Simulation summary

Compound & Symmetry & Method & Result \\
\hline
C6H13O3P & P21/m & HSE06 & calculated band-gap energy 7.40 eV \\
FePd$_9$In$_2$ & P4/mmm & r2SCAN & magnetic moment per atom 0.00 μ_B/atom \\